Crystal; Symmetry; Case; Method; λ_e-ph; 300 K electron mean free path [nm]
WMo7; Cmmm; -; GGA-PBEsol; 0.405; 12.87
NbAu; Pmma; on the lattice of NbPt; GGA-PBEsol; 0.337; 7.182